Simulation summary

Crystal, Case, Theory, Remark, Average high-frequency dielectric constant ε_∞
charge-compensated In-doped tetragonal Hf0.5Zr0.5O2 (P42/nmc) with In on 18.8% of cation sites and vacancies on 4.69% of O sites, "fully relaxed, single Hf13Zr13In6O61 SQS", PBEsol, "not checked against measurements; the tetragonal cell is distorted, and is tetragonal only on average; nearer to cubic than to tetragonal", 5.27
polar orthorhombic (Pca21) Hf0.5Zr0.5O2 with Bi on 12.5% of the cation sites and compensating vacancies on 3.12% of the O sites, "fully relaxed, single Hf14Zr14Bi4O62 SQS", PBEsol, not checked against measurements, 5.53
tetragonal (P42/nmc) Hf0.5Zr0.5O2 with La on 6.25% of the cation sites and compensating vacancies on 1.56% of the O sites, "clamped to the polar phase's (001) plane at -1% biaxial strain, in its own lowest orientation, one quasi-random Hf15Zr15La2O63 cell", r2SCAN+rVV10, "not checked against measurements; the tetragonal cell is distorted, and is tetragonal only on average", 4.88
"monoclinic (P21/c) HfO2 with Al on 12.5% of the cation sites and compensating vacancies on 3.12% of the O sites, with the dopants clustered on neighbouring sites", "supercell of Hf28Al4O62, σ_ij = 0 for all components", PBEsol, not checked against measurements, 4.74
Sc/P co-doped tetragonal HfO2 (P42/nmc) with 9.38% Sc and 9.38% P on the cation sites, "fully relaxed, single Hf26Sc3P3O64 SQS", HSE06, "not checked against measurements; the tetragonal cell is distorted, and is tetragonal only on average; the cell is held, and may deform if free", 4.23
P21/c monoclinic phase of ZrO2 with Si dopants occupying 3.12% of cation sites, "fully relaxed, single Zr31SiO64 SQS", LDA, not checked against measurements, 5.25
tetragonal (P42/nmc) ZrO2 with Cd on 3.12% of the cation sites and compensating vacancies on 1.56% of the O sites, "stress-free, one quasi-random Zr31CdO63 cell", r2SCAN, not checked against measurements, 5.04
"polar orthorhombic (Pca2_1) Hf0.5Zr0.5O2, Y on 3.12% of cation sites, Sc on 3.12% of cation sites, compensating O vacancies on 1.56% of O sites", "fully relaxed, single Hf15Zr15YScO63 SQS", PBEsol, not checked against measurements, 5.25
P21/c monoclinic phase of Hf0.5Zr0.5O2 with Al dopants on 12.5% of cation sites and Nb co-dopants on 12.5%, "fully relaxed, single Hf12Zr12Al4Nb4O64 SQS", r2SCAN+rVV10, not checked against measurements, 4.79
"(La,Ce):ZrO2, tetragonal P42/nmc, 6.25% La plus 3.12% Ce cation-site substitution with compensating vacancies on 1.56% of O sites", "fully relaxed, single Zr29La2CeO63 SQS", HSE06, "not checked against measurements; the tetragonal cell is distorted, and is tetragonal only on average", 4.70
tetragonal (P42/nmc) HfO2 with Ta on 12.5% of the cation sites and compensating vacancies on 3.12% of the cation sites, "stress-free, one quasi-random Hf27Ta4O64 cell", r2SCAN+rVV10, "not checked against measurements; the tetragonal cell is distorted, and is tetragonal only on average", 4.82
P21/c monoclinic phase of ZrO2 with Si dopants occupying 18.8% of cation sites, "fully relaxed, single Zr26Si6O64 SQS", PBEsol, not checked against measurements; the monoclinic phase is strongly distorted; a more distorted form of the stress-free monoclinic phase is lower, 5.04
charge-compensated Sc-doped tetragonal Hf0.5Zr0.5O2 (P42/nmc) with Sc on 12.5% of cation sites and vacancies on 3.12% of O sites, "on a (111) polar-phase template at 0% epitaxial strain, in its own energetically favored orientation, one Hf14Zr14Sc4O62 quasirandom configuration", LDA, not checked against measurements, 5.32
tetragonal (P42/nmc) Hf0.5Zr0.5O2 with Ga on 12.5% of the cation sites and compensating vacancies on 3.12% of the O sites, "clamped to the polar phase's (001) plane at 0% biaxial strain, in its own lowest orientation, one quasi-random Hf14Zr14Ga4O62 cell", PBEsol, "not checked against measurements; the tetragonal cell is distorted, and is tetragonal only on average", 5.17
charge-compensated Gd-doped tetragonal HfO2 (P42/nmc) with Gd on 6.25% of cation sites and vacancies on 1.56% of O sites, "on a (111) polar-phase template at -3% epitaxial strain, in its own energetically favored orientation, one Hf30Gd2O63 quasirandom configuration", r2SCAN+rVV10, "not checked against measurements; the tetragonal cell is distorted, and is tetragonal only on average", 4.57
K-substituted m-phase ZrO2 (P21/c) with a K cation fraction of 6.25% and a compensating O-vacancy fraction of 4.69%, "fully relaxed, single Zr30K2O61 SQS", r2SCAN, not checked against measurements, 4.69